First-principles data

amorphous InGaZnO4 of low density (5.24 g/cm³), O atom (of a hydroxyl; neighbours In at 2.12 Å (which has 5 O), In at 2.19 Å (6 O); H at 0.969 Å; 0.97 Å from the defect) at an O vacancy holding two H (charge +2; as one H on metal and a hydroxyl; the missing O was bonded to 2 In and 1 Ga; nearest metals Ga at 1.8 Å, In at 2.3 Å, In at 2.4 Å, Ga at 3.2 Å and In at 3.4 Å) by r²SCAN (remark: such values missed their lab check; a learned potential made the glass; the sign means little, as η is near 1) → quadrupole coupling C_Q of ¹⁷O 6.97 MHz, field-gradient asymmetry η 0.90